Ti₄Cr₂C₃N₃ (space group P3m1, trigonal); HSE; largest on-site spin moment 2.460 μ_B
Cd3Hg3S2Te4 (space group Pm), Se substituting for Te (site 2 of 4), 1 in 8; HSE; calculated widest DOS gap near the Fermi level EF 0.334 eV; calculated energy of the lowest unoccupied state relative to the highest occupied state 0.334 eV